Calculated properties

Calculations on GaAlInBP4 [Pm, #6] with DFT-LDA yield a calculated band gap of 0.52 eV.

With MACE-MPA-0 (machine-learned potential), we obtain for Ca6Pd2SbAu3 [Immm, #71] a ΔEf of -0.79 eV atom⁻¹.